{"formula": "a rearranged form of amorphous InGaZnO4 with OH, after replacing 5.2 OH per nm² by Cl", "case": "1.16 nm² cell", "xc": "rev-vdW-DF2//r²SCAN+rVV10", "remark": "a rebuilt layer, which a real surface needn't reach; one patch of a glass that a learned potential made", "ΔE_vac vs. the unmodified surface (referenced to the potential deep in the slab) [eV]": 1.00}
{"formula": "the gas-phase dissociative ionization e⁻ + Bi(vinyl)2 → Bi(vinyl) + C2H3⁺ + 2 e⁻", "xc": "B2GP-PLYP-D3(BJ)//ωB97X-D3(BJ)", "remark": "not checked against measurements", "thermochemical reaction threshold ΔE(0 K) [eV]": 10.77}
{"formula": "wet-etch reaction in which aqueous HF2⁻ breaks the Si-Si bond of silicon modeled as a SiH2F-SiH3 cluster", "case": "with 3 extra explicit water molecules and 1 M etchant, via an associative route other than the lowest route identified", "xc": "ωB97M-V/SMD//B3LYP-D4", "remark": "this method missed its lab check; rough, as a constrained structure stands in for a saddle", "ΔG‡(25 °C, largest rise from reactants or any earlier minimum) [kJ/mol]": 70.4}
{"formula": "SiOCH model surface of methylated a-SiO2 (2.8 Si-CH3/nm², 1.4 OH/nm²)", "case": "reaction C5HF6O2* + H2 → Hhfac + H* at a full inhibitor layer of hexafluoroacetylacetone (enol) (bound by Hhfac + OH* → C5HO2F6* + H2O; 0.7 per nm²), A = 1.45 nm², P = 10 Pa", "xc": "transition-state theory on rev-vdW-DF2//r²SCAN+rVV10", "remark": "r2SCAN+rVV10 missed its lab check on layers' densities and losses; one patch of a glass that a learned potential made; the slab may have a lower form", "lg(r_net / s⁻¹) per site, competing pathways excluded, T = 150 °C": -18.5, "lg(r_net / s⁻¹) per site, competing pathways excluded, T = 250 °C": -14.6, "lg(r_net / s⁻¹) per site, competing pathways excluded, T = 350 °C": -12.0, "lg(r_net / s⁻¹) per site, competing pathways excluded, T = 450 °C": -10.2}
{"formula": "Σ13 (510)[001] symmetric tilt grain boundary in fluorite NiSi2", "xc": "r2SCAN", "remark": "not checked against measurements; a lower structure may exist; the cut leaves faces that lie above the crystal's plain ones", "W_sep [J/m2]": 2.45}
{"formula": "gas-phase reaction GeCl3(OMe) → GeCl3 + OMe", "xc": "ωB97M-V//PBE0-D3(BJ)", "remark": "not checked against measurements", "ΔH_diss(298 K) of the bond [kJ/mol]": 347.6, "Gibbs free energy of reaction at 298 K and 1 bar [kJ/mol]": 297, "Gibbs free energy of reaction at 500 K and 1 bar [kJ/mol]": 261, "Gibbs free energy of reaction at 700 K and 1 bar [kJ/mol]": 226}
{"formula": "clean Ge(111)-2×2 adatom surface", "case": "neutral P atom on Ge's site, 1.66 nm² simulation cell", "xc": "r²SCAN+rVV10", "remark": "this method missed its lab check", "segregation energy from the sixth atomic layer to an adatom's place (negative if favourable) [eV]": -0.02, "segregation energy from the sixth atomic layer to the top atomic layer (a site that bears an adatom) (negative if favourable) [eV]": -0.44, "segregation energy from the sixth atomic layer to the top atomic layer (a threefold site) (negative if favourable) [eV]": -0.89, "segregation energy from the sixth atomic layer to the second atomic layer, negative if favourable [eV]": -0.69, "total-energy difference E_3rd layer − E_6th layer [eV]": -0.34}
{"formula": "bare Ru(0001)", "case": "methoxo(methyl)bis(methylcyclopentadienyl)hafnium adsorbed on a full inhibitor layer of aniline (bound by aniline → C6H6N* + ½ H2; 1.9 per nm²), 1.57 nm² cell", "xc": "transition-state theory on rev-vdW-DF2//r²SCAN+rVV10", "remark": "not checked against measurements; with estimated vibrations", "Arrhenius activation energy Ea,des for desorption of the intact molecule, T = 250 °C [eV]": 0.79, "log10 of the rate constant for non-dissociative desorption in s⁻¹ at 150 °C": 9.3, "log10 of the rate constant for non-dissociative desorption in s⁻¹ at 250 °C": 11.1, "log10 of the rate constant for non-dissociative desorption in s⁻¹ at 350 °C": 12.3}